{"compound": "GeBi2Te4", "system": "freestanding sheet, in-plane strain: +3%, biaxial", "method": "DFT (PBE)", "average nearest-neighbor distance [Å]": 3.067, "geometric thickness (center to center of the outermost atoms) [Å]": 11.02, "distance from germanium to the closest atom in its first coordination shell [Å]": 2.897, "maximum first-shell Ge–neighbour separation r_max [Å]": 2.897}
{"compound": "MoWTaP3", "space_group": "No. 156", "system": "uniaxial strain ∥ [0001]: +4.5%, transverse dimensions constant", "method": "DFT-LDA", "average nearest-neighbor distance [Å]": 2.489, "distance from tungsten to the closest atom in its first coordination shell [Å]": 2.473, "maximum first-shell W–neighbour separation r_max [Å]": 2.484}